Compound	Symmetry	Theory	Remark	Result	experimental value
PdClF	P21	r²SCAN+rVV10	-	formation energy from the elements -1.0 eV atom⁻¹	-
monoclinic CaF5Ti	C2/c	r²SCAN+U	the magnetic order is undecided	total magnetic moment per atom 0.1 μB per atom	-
rhombohedral N2NdSc	R-3m	DFT-PBE	-	ρ_calc 6.30 g/cm³; electronic density of states at the Fermi level N(EF) 0.04 per eV per atom	-
AlPO4	I-4	G0W0 with the Bethe-Salpeter equation (from r²SCAN)	-	calculated optical bandgap at the G0W0/BSE level 8.30 eV; lowest direct excitonic transition energy from G₀W₀ and the Bethe–Salpeter equation 8.30 eV; calculated electron–hole binding energy counted in the optical gap E_opt 1.47 eV	AlPO4 (phase not stated): optical gap = 8.1 eV
orthorhombic CsCu2Te4V	Ama2	DFT-PBE	-	calculated energy band gap 0.6 eV	-
orthorhombic CoFeLu	Cmcm	DFT (r2SCAN)	-	total magnetic moment per atom 1.1 μB per atom	-
hexagonal GeIr	P63mc	DFT (r2SCAN)	-	ρ_calc 13.92 g/cm³; formation energy ΔEcp relative to the most competing phases 13 meV/atom; cohesive energy (E_coh) 5.82 eV atom⁻¹; electronic density of states at the Fermi level N(EF) 0.36 per eV per atom	-
orthorhombic calcium strontium orthosilicate	Pnma	DFT (r2SCAN)	-	formation energy from the elements -3.3 eV atom⁻¹	-